First-principles data

## NaNiSb2 (space group P-3m1)
GGA-PBEsol results
formation energy: -0.29 eV per atom

## orthorhombic TaNb2N5 (space group Cmcm)
HSE results
computed band gap: 1.79 eV

## cubic perovskite KBiO3
r²SCAN results
net magnetic moment: 0.00 μB per atom

## hexagonal NbAs (space group P-6m2)
phonons alone in r2SCAN, at 300 K results
mean free path of electrons at 300 K in r2SCAN: 21.6 nm

## La2Hg2Cd12Zn3 (space group C2/m)
PBEsol, quasi-harmonic to first order results
mean linear thermal expansion at 300 K by PBEsol: 22.6 10⁻⁶/K
mean Grüneisen parameter at 300 K by PBEsol: 2.43
thermal pressure coefficient at 300 K by PBEsol: 4.75 MPa/K

## full-Heusler YPd2Sb
r²SCAN results
volume: 19.4 Å³ per atom

## CaMnAs2 (space group Imm2)
r²SCAN results
density: 4.78 g/cm³
energy above competing phases: 5 meV/atom
cohesive energy: 3.66 eV/atom

## hexagonal NaNbSe2 (space group P63/mmc)
r2SCAN, of the electrons alone, at long wavelengths results
refractive index: 3.427
birefringence: 1.367

## Li3TlF6 (space group R3)
r²SCAN results
static dielectric constant: 8.9

## orthorhombic RbBi2F7 (space group Cmcm)
r²SCAN results
static dielectric constant: 15.3

## trigonal SrMgZn4P4 (space group P-3m1)
r²SCAN results
volume: 18.9 Å³ per atom

## cubic perovskite KCaH3
the Bethe-Salpeter equation (on r2SCAN's bands) results
binding energy of the lowest singlet exciton by the Bethe-Salpeter equation: 1.024 eV
height of the first bright exciton above the lowest singlet: 119 meV
total oscillator strength of the first bright exciton: 9.25 per nm³
best-polarised oscillator strength of the first bright exciton: 9.2 per nm³
height of the lowest singlet exciton above the lowest triplet: 386.0 meV

## Y4PdIn12 (space group Im-3m)
PBEsol, at 300 K with vibrations results
volume at 300 K with vibrations by PBEsol: 23.75 Å³ per atom

## triclinic ordered Cs2Te0.5S2.5 (space group P1)
r²SCAN results
change of the mean refractive index with pressure: 86.57 10⁻³ per GPa
largest stress-optic coefficient: 73.96 per TPa
largest acousto-optic figure of merit for longitudinal sound: 222.92 10⁻¹⁵ s³/kg
largest Brillouin figure n⁷p²/ρv: 2150.4 10⁻⁹ m² s/kg

## Rb2PbGeBr6 (space group Pc)
GGA-PBE results
volume: 38.7 Å³ per atom

## orthorhombic MgThO3 (space group Pnma)
r²SCAN results
volume: 12.3 Å³ per atom